DFT results

| Crystal | Case | Method | Remark | Result |
|---|---|---|---|---|
| a-SiO₂ with CH₃ bonded to surface Si at 4.1 groups/nm² | C atom (in a molecule with no bond to the surface; bonded to H and 2 C; one of 5 alike) of intact adsorbed SiPh(OMe)3, coverage 0.69 × 10¹⁴ cm⁻² | r2SCAN ΔSCF on r2SCAN+rVV10 geometries | not checked against measurements; one small patch, and a learned potential made the glass | core-level C 1s binding-energy shift (relative to C bonded to H and 2 C in gaseous SiPh(OMe)3, a mean over 5 such atoms) -1.03 eV; initial-state part of the C 1s shift (relative to C bonded to H and 2 C in gaseous SiPh(OMe)3, a mean over 5 such atoms) -0.19 eV; final-state (screening) part of the C 1s shift (relative to C bonded to H and 2 C in gaseous SiPh(OMe)3, a mean over 5 such atoms) -0.84 eV |
| hydroxylated monoclinic HfO2(-111), with 2.3 terminal OH, 2.3 bridging OH and 2.3 H2O per nm² | C atom (in C2H5Zn; bonded to 3 H and C) of the adsorbed product of the step O-H* + ZnEt2 → O-ZnEt* + C2H6, coverage 0.76 per nm² | PBEsol ΔSCF on r2SCAN+rVV10 geometries | not checked against measurements; the product may have lower forms | C 1s chemical shift with respect to C bonded to 3 H and C in diethylzinc vapor -0.97 eV |